First-principles data

* GeSi5N8 (R-3m, No. 166), C_N (next to 4 Si), C doping level: 6.25%: rSCAN net μ_spin per cell 1 μ_B, maximum local spin moment 0.338 μ_B
* TiNbO4 (Cmmm, No. 65), (100) slab, 6.6 Å thin film: PBEsol mean NN distance 1.896 angstrom, height difference between the highest and lowest nuclei in the film 6.222 angstrom, min. internuclear distance 1.808 angstrom